Calculated properties

Calculations on gaseous InH2(PH3) (name: dihydrido(phosphine)indium) with binary-encounter-Bethe (BEB) theory on Hartree-Fock orbitals with an ωB97M-V threshold (remark: not checked against measurements) yield a Maxwellian electron-impact ionization rate coefficient at Te = 2 eV of 1.1e-15 m³/s, a Maxwellian electron-impact ionization rate coefficient at Te = 3 eV of 5.3e-15 m³/s, a Maxwellian electron-impact ionization rate coefficient at Te = 5 eV of 2.3e-14 m³/s and a Maxwellian electron-impact ionization rate coefficient at Te = 10 eV of 8.9e-14 m³/s.
With binary-encounter-Bethe (BEB) theory on Hartree-Fock orbitals with an ωB97M-V threshold, we obtain for gaseous 1,2,4,5-C6H2F4 (name: 1,2,4,5-tetrafluorobenzene) (remark: not checked against measurements) a Maxwellian electron-impact ionization rate coefficient at Te = 2 eV of 2.2e-16 m³/s, a Maxwellian electron-impact ionization rate coefficient at Te = 3 eV of 1.7e-15 m³/s, a Maxwellian electron-impact ionization rate coefficient at Te = 5 eV of 1.1e-14 m³/s and a Maxwellian electron-impact ionization rate coefficient at Te = 10 eV of 6.6e-14 m³/s.
With binary-encounter-Bethe (BEB) theory on Hartree-Fock orbitals with an ωB97M-V threshold, we obtain for gaseous WI3 (name: tungsten triiodide) (remark: not checked against measurements; Hartree-Fock's electronic state may differ from DFT's) a Maxwellian electron-impact ionization rate coefficient at Te = 2 eV of 1.2e-15 m³/s, a Maxwellian electron-impact ionization rate coefficient at Te = 3 eV of 7.7e-15 m³/s, a Maxwellian electron-impact ionization rate coefficient at Te = 5 eV of 4.2e-14 m³/s and a Maxwellian electron-impact ionization rate coefficient at Te = 10 eV of 1.8e-13 m³/s.
With binary-encounter-Bethe (BEB) theory on Hartree-Fock orbitals with an ωB97M-V threshold, we obtain for gaseous SiFCl3 (name: trichlorofluorosilane) (remark: not checked against measurements) a Maxwellian electron-impact ionization rate coefficient at Te = 2 eV of 9.8e-17 m³/s, a Maxwellian electron-impact ionization rate coefficient at Te = 3 eV of 1.2e-15 m³/s, a Maxwellian electron-impact ionization rate coefficient at Te = 5 eV of 1.1e-14 m³/s and a Maxwellian electron-impact ionization rate coefficient at Te = 10 eV of 6.8e-14 m³/s.
With binary-encounter-Bethe (BEB) theory on Hartree-Fock orbitals with an ωB97M-V threshold, we obtain for gaseous ZnEt(SMe) (name: ethyl(methanethiolato)zinc) (remark: not checked against measurements) a Maxwellian electron-impact ionization rate coefficient at Te = 2 eV of 6.3e-16 m³/s, a Maxwellian electron-impact ionization rate coefficient at Te = 3 eV of 4.3e-15 m³/s, a Maxwellian electron-impact ionization rate coefficient at Te = 5 eV of 2.4e-14 m³/s and a Maxwellian electron-impact ionization rate coefficient at Te = 10 eV of 1.1e-13 m³/s.
With binary-encounter-Bethe (BEB) theory on Hartree-Fock orbitals with an ωB97M-V threshold, we obtain for gaseous GeH2(SiH3) (name: dihydrido(silyl)germanium) (remark: not checked against measurements) a Maxwellian electron-impact ionization rate coefficient at Te = 2 eV of 4.8e-16 m³/s, a Maxwellian electron-impact ionization rate coefficient at Te = 3 eV of 3.1e-15 m³/s, a Maxwellian electron-impact ionization rate coefficient at Te = 5 eV of 1.7e-14 m³/s and a Maxwellian electron-impact ionization rate coefficient at Te = 10 eV of 7.7e-14 m³/s.
Calculations on gaseous ReO2Cl2 (name: dichlorodioxorhenium) with binary-encounter-Bethe (BEB) theory on Hartree-Fock orbitals with an ωB97M-V threshold (remark: not checked against measurements; its ionization threshold is unsure; Hartree-Fock's electronic state may differ from DFT's) yield a Maxwellian electron-impact ionization rate coefficient at Te = 2 eV of 1.3e-16 m³/s, a Maxwellian electron-impact ionization rate coefficient at Te = 3 eV of 1.3e-15 m³/s, a Maxwellian electron-impact ionization rate coefficient at Te = 5 eV of 1.1e-14 m³/s and a Maxwellian electron-impact ionization rate coefficient at Te = 10 eV of 6.7e-14 m³/s.
Calculations on gaseous MnF2 (name: manganese difluoride) with binary-encounter-Bethe (BEB) theory on Hartree-Fock orbitals with an ωB97M-V threshold (remark: not checked against measurements; Hartree-Fock's electronic state may differ from DFT's) yield a Maxwellian electron-impact ionization rate coefficient at Te = 2 eV of 1.9e-17 m³/s, a Maxwellian electron-impact ionization rate coefficient at Te = 3 eV of 2.8e-16 m³/s, a Maxwellian electron-impact ionization rate coefficient at Te = 5 eV of 2.9e-15 m³/s and a Maxwellian electron-impact ionization rate coefficient at Te = 10 eV of 2.2e-14 m³/s.